Simulation summary

## scandium osmium germanide Sc<sub>4</sub>Os<sub>7</sub>Ge<sub>6</sub> (space group Im-3m), (321) surface
DFT-r2SCAN results
surface formation energy: 1.92 J m-2

## (001)-oriented Y<sub>3</sub>CSb surface (space group P4/mbm)
r2SCAN+rVV10 results
surface formation energy: 1.02 J m-2

## (110)-oriented Ag<sub>2</sub>CuSbTe<sub>4</sub> surface (space group I-42m)
DFT-r2SCAN results
surface formation energy: 0.25 J m-2

## lithium indium oxide LiInO<sub>2</sub> (space group I4<sub>1</sub>/amd), (100) surface
r2SCAN+rVV10 results
surface formation energy: 1.06 J m-2

## strontium zirconium oxide Sr<sub>4</sub>Zr<sub>3</sub>O<sub>10</sub> (space group Fmm2), (100) surface
DFT-r2SCAN results
remark: perhaps lowered by a distortion
surface formation energy: 1.07 J m-2

## MgAlBO4 (space group Pnma), (100) surface
DFT-r2SCAN results
surface formation energy: 1.50 J m-2

## (110)-oriented Ti<sub>6</sub>C<sub>2</sub>N surface (space group P4<sub>2</sub>/mnm)
DFT-r2SCAN results
surface formation energy: 2.64 J m-2

## FeCo<sub>5</sub> intermetallic (space group P-3m1), (10-10) surface
DFT-r2SCAN results
surface formation energy: 2.73 J m-2

## barium nickel fluoride BaNi<sub>2</sub>F<sub>6</sub> (space group P-31m), (2-1-12) surface
r2SCAN+U results
remark: perhaps lowered by a distortion
surface formation energy: 0.52 J m-2

## (211)-oriented AlPO<sub>4</sub> surface (space group I-4)
DFT-r2SCAN results
remark: may be polar
surface formation energy: 1.20 J m-2

## Mo4Ru (space group R-3m), (10-11) surface
DFT-r2SCAN results
surface formation energy: 2.99 J m-2

## (20-1)-oriented ordered SnSe<sub>0.25</sub>S<sub>0.75</sub> surface (space group P-1)
r2SCAN+rVV10 results
surface formation energy: 0.40 J m-2